{"formula": "Sr2ScBiO6", "sg": "R-3", "xc": "r2SCAN", "electron effective mass m* [m0]": 0.63}